RPBE ΔSCF on r²SCAN+rVV10 geometries run on bare Mo(110), surface Mo atom (bonded to 10 Mo, and to Cl and In of the adsorbate; 0.1 Å above the adsorbate-free surface's top heavy atom) beside reacted InCl3 (split into In (on Mo) and 3 × Cl (on Mo)), coverage 0.89 per nm² (remark: its lab check passed, but had no case like this; other products may be lower) finished: BE(Mo 3d5/2) relative to the Fermi edge with single-line experimental calibration = 227.76 eV, ΔEB(Mo 3d5/2) relative to the substrate line = -0.13 eV